Simulation summary

At the DFT (r2SCAN) level, orthorhombic Au2In3PtSc2Y (Amm2) shows a ρλ along the worst axis of 44.7 ×10⁻¹⁶ Ω m².